Crystal; Case; Functional; Remark; Result
the reaction Ru(dmbd)(CO)3* + O* → Ru(CH3C(CH)C(CH2)CH3)(CO)3* + OH* on Ru(0001) precovered with 7.5 O per nm²; 1.59 nm² cell, dmbd: 2,3-dimethylbutadiene; harmonic transition-state theory on r2SCAN+rVV10//rev-vdW-DF2; "the same calculation in rev-vdW-DF2 missed its lab check on clean surfaces' barriers; an adsorbed state may be short-lived; may be too fast, as any rise to the separated fragments isn't counted"; "log10 of the forward rate constant in s⁻¹ (200 °C, per site at unit coverages) 0.1; log10 of the forward rate constant in s⁻¹ (300 °C, per site at unit coverages) 2.6; log10 of the forward rate constant in s⁻¹ (400 °C, per site at unit coverages) 4.3"
loss of Cl⁻ from SiF2ClI on gas-phase electron attachment to leave neutral SiF2I; -; r2SCAN-D4//ωB97X-D3(BJ); not checked against measurements; thermochemical threshold energy at 0 K 1.09 eV